With r2SCAN+rVV10, we obtain for polar orthorhombic (Pca21) Hf0.5Zr0.5O2 with Ca on 6.25% of the cation sites and compensating vacancies on 3.12% of the O sites ((111) film at +2% biaxial strain, one quasi-random Hf15Zr15Ca2O62 cell) a Z*(Ca), mean of 2.52 e, a Z*(Hf), mean of 5.18 e, a Z*(Zr), mean of 5.27 e and a Z*(O), mean of -2.61 e.